Calculated properties

Ni₂BeSi₂P (R3m) was studied in DFT (r2SCAN), where its enthalpy of formation equals -0.38 eV per atom.
intermetallic TmPd₂Pb (Fm-3m) was studied in DFT-PBE, where its enthalpy of formation equals -0.70 eV per atom.
Within DFT (r2SCAN), potassium iron(II) fluoride (KFeF₃) (I4/mcm) is found to have an enthalpy of formation of -2.69 eV per atom.
Within DFT (r2SCAN), lithium magnesium silver carbide (LiMgAgC₄) (P2/c) is found to have an enthalpy of formation of 0.42 eV per atom.
Within DFT-PBE, HoRhSn (P-62m) is found to have an enthalpy of formation of -0.89 eV per atom.
Within DFT (r2SCAN), TlSrPbTaO6 (P21) is found to have an enthalpy of formation of -2.23 eV per atom.
Within hybrid DFT (HSE06), AlSiCN (P3m1) is found to have an enthalpy of formation of -0.39 eV per atom.
Within r²SCAN+rVV10, strontium tin sulfide (Sr₂SnS₄) (Ama2) is found to have an enthalpy of formation of -1.65 eV per atom.
Within DFT (r2SCAN), Li2ZnB2O5 (Cm) is found to have an enthalpy of formation of -2.32 eV per atom.
Within r²SCAN+U, bismuth ferrite (BiFeO₃) (Pmc2₁) is found to have an enthalpy of formation of -1.52 eV per atom.
NiMn2TiO6 (R3) was studied in r²SCAN+U, where its enthalpy of formation equals -2.22 eV per atom.
intermetallic Ca₂Ni₂Zn₁₅ (R-3m) was studied in DFT (r2SCAN), where its enthalpy of formation equals -0.20 eV per atom.
strontium carbonate (SrCO₃) (R32) was studied in DFT-PBE, where its enthalpy of formation equals -2.26 eV per atom. In experiments on SrCO3 (strontianite, Pnma), the formation enthalpy is -1218.7 kJ/mol (298 K).
cesium lanthanum bromide (Cs₃LaBr₆) (R3) was studied in r²SCAN0, where its enthalpy of formation equals -2.24 eV per atom.
Within r²SCAN+rVV10, lithium platinum iodide (Li₂PtI₆) (R-3) is found to have an enthalpy of formation of -0.72 eV per atom.
Within hybrid DFT (HSE06), BaLa2S4 (Pnma) is found to have an enthalpy of formation of -2.42 eV per atom.
Within DFT (r2SCAN), barium manganese iron oxide (Ba₄Mn₂Fe₂O₉) (C2) is found to have an enthalpy of formation of -2.34 eV per atom.
Within hybrid DFT (HSE06), barium hafnium tin oxide (Ba₂HfSnO₆) (P4/mmm) is found to have an enthalpy of formation of -2.87 eV per atom.
Within DFT (r2SCAN), niobium nickel arsenide (NbNiAs₂) (Pnma) (NSP calculation) is found to have an enthalpy of formation of -0.55 eV per atom.
Within r²SCAN+U, palladium chromium chloride (PdCrCl₆) (C2) is found to have an enthalpy of formation of -0.98 eV per atom.
Within r²SCAN+rVV10, rubidium lithium bismuth bromide (Rb₂LiBiBr₆) (Fm-3m) is found to have an enthalpy of formation of -1.49 eV per atom.
gadolinium indium chloride (GdInCl₆) (R-3) was studied in DFT (r2SCAN), where its enthalpy of formation equals -1.95 eV per atom.
PdPtCuZn (F-43m) was studied in DFT (r2SCAN), where its enthalpy of formation equals -0.43 eV per atom.
beryllium silicon nitride (BeSiN₂) (P2/m) was studied in DFT-PBE, where its enthalpy of formation equals -0.78 eV per atom.